First-principles data

Task: estimate the DFT-PBEsol result for Al4NP2As (Pm, no. 6).
Answer: lowest optical phonon at the zone centre (negative if imaginary) 76.77 cm⁻¹

Q: What does DFT-PBEsol give for MgCdPbZnSe4 (I-4, no. 82)?
A: The lowest optical phonon at the zone centre (negative if imaginary) is 39.25 cm⁻¹, the mean electronic relative permittivity is 7.190, the long-wavelength refractive index (mean over directions) is 2.681 and the birefringence (extraordinary less ordinary index) is -0.161.